We ran PBEsol on antipolar orthorhombic (Pbca) Hf$_{0.5}$Zr$_{0.5}$O$_2$ doped with 3.12 cat.% Mg, charge-compensated by oxygen vacancies on 1.56% of the O sites (epitaxial constraint: polar phase (001), biaxial strain +1%, orientation of lowest energy for this phase, 1 SQS, Zr$_{16}$Hf$_{15}$MgO$_{63}$) (remark: not checked against measurements) and found that its minimum pseudocubic lattice parameter is 4.975 Å, its median of the three pseudocubic lattice parameters is 5.083 Å and its largest pseudocubic lattice parameter is 5.286 Å.

When ZrO$_2$:Y (12.5 cat%) in the monoclinic P21/c phase with compensating V_O on 3.12% of sites (epitaxial constraint: polar phase (001), biaxial strain -2%, orientation of lowest energy for this phase, 1 SQS, Zr$_{28}$Y$_4$O$_{62}$) is calculated with r2SCAN+rVV10 (remark: not checked against measurements), the minimum pseudocubic lattice parameter is 4.999 Å, the median of the three pseudocubic lattice parameters is 5.177 Å and the largest pseudocubic lattice parameter is 5.410 Å.

We ran r2SCAN+rVV10 on polar orthorhombic (Pca21) ZrO$_2$ with Er on 6.25% of the cation sites and compensating vacancies on 1.56% of the O sites (epitaxial constraint: polar phase (001), biaxial strain 0%, orientation of lowest energy for this phase, 1 SQS, Zr$_{30}$Er$_2$O$_{63}$) (remark: not checked against measurements) and found that its minimum pseudocubic lattice parameter is 5.075 Å, its median of the three pseudocubic lattice parameters is 5.110 Å and its largest pseudocubic lattice parameter is 5.279 Å.

We ran PBEsol on monoclinic (P21/c) ZrO2 with Nd on 6.25% of the cation sites and compensating vacancies on 1.56% of the O sites (clamped to the polar phase's (001) plane at 0% biaxial strain, in its own lowest orientation, one quasi-random Zr30Nd2O63 cell) (remark: not checked against measurements) and found that its minimum pseudocubic lattice parameter is 5.073 Å, its median of the three pseudocubic lattice parameters is 5.279 Å and its largest pseudocubic lattice parameter is 5.304 Å.

When polar orthorhombic (Pca21) HfO$_2$ with Be on 3.12% of the cation sites and compensating vacancies on 1.56% of the O sites (epitaxial constraint: polar phase (001), biaxial strain -2%, orientation of lowest energy for this phase, 1 SQS, Hf$_{31}$BeO$_{63}$) is calculated with r²SCAN (remark: not checked against measurements), the minimum pseudocubic lattice parameter is 4.944 Å, the median of the three pseudocubic lattice parameters is 5.143 Å and the largest pseudocubic lattice parameter is 5.263 Å.

When antipolar orthorhombic (Pbca) ZrO2 with Ga on 12.5% of the cation sites and compensating vacancies on 3.12% of the O sites (clamped to the polar phase's (111) plane at -2% biaxial strain, in its own lowest orientation, one quasi-random Zr28Ga4O62 cell) is calculated with r2SCAN+rVV10 (remark: not checked against measurements), the minimum pseudocubic lattice parameter is 4.994 Å, the median of the three pseudocubic lattice parameters is 5.040 Å and the largest pseudocubic lattice parameter is 5.202 Å.

We ran r2SCAN+rVV10 on non-polar orthorhombic (Pbcn) HfO2 with La on 6.25% of the cation sites and Nb on 6.25% of the cation sites (clamped to the polar phase's (001) plane at -2% biaxial strain, in its own lowest orientation, one quasi-random Hf28La2Nb2O64 cell) (remark: not checked against measurements) and found that its minimum pseudocubic lattice parameter is 4.957 Å, its median of the three pseudocubic lattice parameters is 5.152 Å and its largest pseudocubic lattice parameter is 5.643 Å.

When gadolinium-doped o-Hf$_{0.75}$Zr$_{0.25}$O$_2$ (Pbcn), dopant content 6.25% of cation sites, compensating oxygen-vacancy content 1.56% of oxygen sites (zero external stress, random alloy modelled by one Hf$_{23}$Zr$_7$Gd$_2$O$_{63}$ SQS) is calculated with r²SCAN (remark: not checked against measurements), the minimum pseudocubic lattice parameter is 4.971 Å, the median of the three pseudocubic lattice parameters is 5.243 Å and the largest pseudocubic lattice parameter is 5.738 Å.

We ran r2SCAN+rVV10 on non-polar orthorhombic (Pbcn) Hf0.5Zr0.5O2 with Sc on 3.12% of the cation sites and H on 1.56% of the anion sites (stress-free, one quasi-random Zr16Hf15ScO63H cell) (remark: not checked against measurements) and found that its minimum pseudocubic lattice parameter is 4.956 Å, its median of the three pseudocubic lattice parameters is 5.201 Å and its largest pseudocubic lattice parameter is 5.680 Å.

We ran r2SCAN+rVV10 on polar orthorhombic (Pca21) Hf0.5Zr0.5O2 (clamped to the polar phase's (101) plane at -2% biaxial strain, in its own lowest orientation, one quasi-random Hf16Zr16O64 cell) (remark: not checked against measurements) and found that its minimum pseudocubic lattice parameter is 4.939 Å, its median of the three pseudocubic lattice parameters is 5.055 Å and its largest pseudocubic lattice parameter is 5.249 Å.

We ran r²SCAN on antipolar orthorhombic (Pbca) HfO$_2$ doped with 6.25 cat.% Na, charge-compensated by oxygen vacancies on 4.69% of the O sites (zero external stress, random alloy modelled by one Hf$_{30}$Na$_2$O$_{61}$ SQS) (remark: not checked against measurements) and found that its minimum pseudocubic lattice parameter is 5.006 Å, its median of the three pseudocubic lattice parameters is 5.111 Å and its largest pseudocubic lattice parameter is 5.222 Å.

We ran r²SCAN on antipolar orthorhombic (Pbca) HfO2 with Sc on 6.25% of the cation sites and P on 6.25% of the cation sites (stress-free, one quasi-random Hf28Sc2P2O64 cell) (remark: not checked against measurements) and found that its minimum pseudocubic lattice parameter is 5.032 Å, its median of the three pseudocubic lattice parameters is 5.078 Å and its largest pseudocubic lattice parameter is 5.206 Å.

When HfO$_2$ (polar orthorhombic, No. 29) doped with Y and Nb on 6.25% and 6.25% of the cation sites respectively (epitaxial constraint: polar phase (001), biaxial strain +2%, orientation of lowest energy for this phase, 1 SQS, Hf$_{28}$Y$_2$Nb$_2$O$_{64}$) is calculated with PBEsol (remark: not checked against measurements), the minimum pseudocubic lattice parameter is 4.970 Å, the median of the three pseudocubic lattice parameters is 5.130 Å and the largest pseudocubic lattice parameter is 5.341 Å.

When antipolar orthorhombic (Pbca) Hf0.5Zr0.5O2 with Ce on 12.5% of the cation sites (clamped to the polar phase's (111) plane at +2% biaxial strain, in its own lowest orientation, one quasi-random Hf14Zr14Ce4O64 cell) is calculated with LDA (remark: not checked against measurements), the minimum pseudocubic lattice parameter is 5.086 Å, the median of the three pseudocubic lattice parameters is 5.111 Å and the largest pseudocubic lattice parameter is 5.264 Å.

We ran r2SCAN+rVV10 on antipolar orthorhombic (Pbca) ZrO$_2$ doped with 6.25 cat.% Ba, charge-compensated by oxygen vacancies on 3.12% of the O sites (epitaxial constraint: polar phase (001), biaxial strain -2%, orientation of lowest energy for this phase, 1 SQS, Zr$_{30}$Ba$_2$O$_{62}$) (remark: not checked against measurements) and found that its minimum pseudocubic lattice parameter is 4.955 Å, its median of the three pseudocubic lattice parameters is 5.209 Å and its largest pseudocubic lattice parameter is 5.316 Å.

When the tetragonal P42/nmc phase of HfO$_2$ with La (12.5% of cation sites) and Si (6.25% of cation sites), charge-balanced by vacancies on 3.12% of the O sublattice (zero external stress, random alloy modelled by one Hf$_{26}$La$_4$Si$_2$O$_{62}$ SQS) is calculated with r²SCAN (remark: not checked against measurements; the tetragonal cell is distorted, and is tetragonal only on average), the minimum pseudocubic lattice parameter is 5.136 Å, the median of the three pseudocubic lattice parameters is 5.186 Å and the largest pseudocubic lattice parameter is 5.193 Å.

When aluminum and phosphorus co-doped tetragonal-phase Hf$_{0.5}$Zr$_{0.5}$O$_2$ (P42/nmc), at 3.12% and 3.12% of cation sites, respectively (zero external stress, random alloy modelled by one Hf$_{15}$Zr$_{15}$AlPO$_{64}$ SQS) is calculated with HSE06 (remark: not checked against measurements; the tetragonal cell is distorted, and is tetragonal only on average), the minimum pseudocubic lattice parameter is 5.059 Å, the median of the three pseudocubic lattice parameters is 5.061 Å and the largest pseudocubic lattice parameter is 5.198 Å.

When antipolar orthorhombic (Pbca) Hf$_{0.25}$Zr$_{0.75}$O$_2$ doped with 12.5 cat.% Al, charge-compensated by oxygen vacancies on 3.12% of the O sites (zero external stress, random alloy modelled by one Zr$_{21}$Hf$_7$Al$_4$O$_{62}$ SQS) is calculated with r²SCAN (remark: not checked against measurements), the minimum pseudocubic lattice parameter is 5.018 Å, the median of the three pseudocubic lattice parameters is 5.060 Å and the largest pseudocubic lattice parameter is 5.182 Å.

We ran r2SCAN+rVV10 on the polar Pca2₁ phase of Hf$_{0.5}$Zr$_{0.5}$O$_2$ with 6.25 cat.% Sn (epitaxial constraint: polar phase (111), biaxial strain 0%, orientation of lowest energy for this phase, 1 SQS, Hf$_{15}$Zr$_{15}$Sn$_2$O$_{64}$) (remark: not checked against measurements) and found that its minimum pseudocubic lattice parameter is 5.034 Å, its median of the three pseudocubic lattice parameters is 5.062 Å and its largest pseudocubic lattice parameter is 5.257 Å.

When antipolar orthorhombic (Pbca) ZrO2 with La on 6.25% of the cation sites and W on 3.12% of the cation sites (stress-free, one quasi-random Zr29La2WO64 cell) is calculated with r²SCAN (remark: not checked against measurements), the minimum pseudocubic lattice parameter is 5.085 Å, the median of the three pseudocubic lattice parameters is 5.134 Å and the largest pseudocubic lattice parameter is 5.292 Å.

When the tetragonal P42/nmc phase of HfO$_2$ with Al (3.12% of cation sites) and Sc (3.12% of cation sites), charge-balanced by vacancies on 1.56% of the O sublattice (zero external stress, random alloy modelled by one Hf$_{30}$AlScO$_{63}$ SQS) is calculated with HSE06 (remark: not checked against measurements; the tetragonal cell is distorted, and is tetragonal only on average), the minimum pseudocubic lattice parameter is 5.065 Å, the median of the three pseudocubic lattice parameters is 5.089 Å and the largest pseudocubic lattice parameter is 5.185 Å.

We ran PBEsol on barium and tantalum co-doped tetragonal-phase HfO$_2$ (P42/nmc), at 3.12% and 6.25% of cation sites, respectively (zero external stress, random alloy modelled by one Hf$_{29}$Ta$_2$BaO$_{64}$ SQS) (remark: not checked against measurements; the tetragonal cell is distorted, and is tetragonal only on average) and found that its minimum pseudocubic lattice parameter is 5.091 Å, its median of the three pseudocubic lattice parameters is 5.093 Å and its largest pseudocubic lattice parameter is 5.155 Å.

We ran PBEsol on polar orthorhombic (Pca21) Hf0.5Zr0.5O2 with Lu on 6.25% of the cation sites and compensating vacancies on 1.56% of the O sites (clamped to the polar phase's (111) plane at 0% biaxial strain, in its own lowest orientation, one quasi-random Hf15Zr15Lu2O63 cell) (remark: not checked against measurements) and found that its minimum pseudocubic lattice parameter is 5.045 Å, its median of the three pseudocubic lattice parameters is 5.086 Å and its largest pseudocubic lattice parameter is 5.242 Å.

When antipolar orthorhombic (Pbca) ZrO2 with Zn on 3.12% of the cation sites and compensating vacancies on 1.56% of the O sites (clamped to the polar phase's (001) plane at 0% biaxial strain, in its own lowest orientation, one quasi-random Zr31ZnO63 cell) is calculated with r²SCAN (remark: not checked against measurements), the minimum pseudocubic lattice parameter is 5.049 Å, the median of the three pseudocubic lattice parameters is 5.070 Å and the largest pseudocubic lattice parameter is 5.280 Å.

We ran r2SCAN+rVV10 on Ce-doped antipolar orthorhombic Pbca ZrO$_2$ with 6.25% of the cation sites occupied by Ce (epitaxial constraint: polar phase (111), biaxial strain +1%, orientation of lowest energy for this phase, 1 SQS, Zr$_{30}$Ce$_2$O$_{64}$) (remark: not checked against measurements) and found that its minimum pseudocubic lattice parameter is 5.094 Å, its median of the three pseudocubic lattice parameters is 5.126 Å and its largest pseudocubic lattice parameter is 5.299 Å.

When P42/nmc-phase HfO$_2$ whose cation sites are 6.25% Lu and whose O sites are 1.56% vacant, the vacancies compensating the dopant (epitaxial constraint: polar phase (001), biaxial strain +2%, orientation of lowest energy for this phase, 1 SQS, Hf$_{30}$Lu$_2$O$_{63}$) is calculated with PBEsol (remark: not checked against measurements; the tetragonal cell is distorted, and is tetragonal only on average), the minimum pseudocubic lattice parameter is 5.070 Å, the median of the three pseudocubic lattice parameters is 5.129 Å and the largest pseudocubic lattice parameter is 5.340 Å.

When antipolar orthorhombic (Pbca) Hf$_{0.75}$Zr$_{0.25}$O$_2$ doped with 6.25 cat.% Sr, charge-compensated by oxygen vacancies on 3.12% of the O sites (zero external stress, random alloy modelled by one Hf$_{23}$Zr$_7$Sr$_2$O$_{62}$ SQS) is calculated with r²SCAN (remark: not checked against measurements), the minimum pseudocubic lattice parameter is 5.020 Å, the median of the three pseudocubic lattice parameters is 5.121 Å and the largest pseudocubic lattice parameter is 5.269 Å.

When Gd,Ge-codoped m-Hf$_{0.5}$Zr$_{0.5}$O$_2$ (P21/c), 6.25% Gd and 3.12% Ge per cation site, compensating V_O on 1.56% of O sites (zero external stress, random alloy modelled by one Zr$_{15}$Hf$_{14}$Gd$_2$GeO$_{63}$ SQS) is calculated with HSE06 (remark: not checked against measurements), the minimum pseudocubic lattice parameter is 5.173 Å, the median of the three pseudocubic lattice parameters is 5.200 Å and the largest pseudocubic lattice parameter is 5.334 Å.

When antipolar orthorhombic (Pbca) Hf$_{0.5}$Zr$_{0.5}$O$_2$ doped with 3.12 cat.% Sr, charge-compensated by oxygen vacancies on 1.56% of the O sites (epitaxial constraint: polar phase (111), biaxial strain +2%, orientation of lowest energy for this phase, 1 SQS, Zr$_{16}$Hf$_{15}$SrO$_{63}$) is calculated with PBEsol (remark: not checked against measurements), the minimum pseudocubic lattice parameter is 5.075 Å, the median of the three pseudocubic lattice parameters is 5.121 Å and the largest pseudocubic lattice parameter is 5.292 Å.

When antipolar orthorhombic (Pbca) HfO2 with Er on 6.25% of the cation sites and compensating vacancies on 1.56% of the O sites (clamped to the polar phase's (111) plane at -2% biaxial strain, in its own lowest orientation, one quasi-random Hf30Er2O63 cell) is calculated with r²SCAN (remark: not checked against measurements), the minimum pseudocubic lattice parameter is 5.007 Å, the median of the three pseudocubic lattice parameters is 5.050 Å and the largest pseudocubic lattice parameter is 5.197 Å.

When tetragonal (P42/nmc) Hf0.5Zr0.5O2 with Sr on 6.25% of the cation sites and W on 6.25% of the cation sites (stress-free, one quasi-random Hf14Zr14Sr2W2O64 cell) is calculated with PBEsol (remark: not checked against measurements; the tetragonal cell is distorted, and is tetragonal only on average), the minimum pseudocubic lattice parameter is 5.092 Å, the median of the three pseudocubic lattice parameters is 5.096 Å and the largest pseudocubic lattice parameter is 5.243 Å.

We ran LDA on P21/c HfO$_2$ with 3.12% of the cations replaced by Sc and 3.12% by P (zero external stress, random alloy modelled by one Hf$_{30}$ScPO$_{64}$ SQS) (remark: not checked against measurements) and found that its minimum pseudocubic lattice parameter is 5.056 Å, its median of the three pseudocubic lattice parameters is 5.121 Å and its largest pseudocubic lattice parameter is 5.260 Å.